Calculated properties

Crystal; Case; Functional; Remark; Average length of the stretching bonds [Å]
a-SiO₂ (4.1 OH/nm²); "band of the Si-O stretch of OH bonded to Si (mixed with the motion of the slab's own bonds; one mode per cell) at the reacting site before the step O-H* + O-Hf(OMe)3* → (O)2Hf(OMe)2* + MeOH (earlier: Hf(OMe)4 monomer binds at O-H and loses OMe as MeOH), in-plane cell area of 1.5 nm²"; rev-vdW-DF2; one small patch, and a learned potential made the glass; 1.623